Simulation summary

AgScO2 (P63/mmc) by full matrix elements in PBEsol, on HSE06's bands => full-matrix-element hole mobility 8 cm²/(V s)
chalcopyrite BeGeP2 by full matrix elements in PBEsol, on HSE06's bands => full-matrix-element hole mobility 420 cm²/(V s)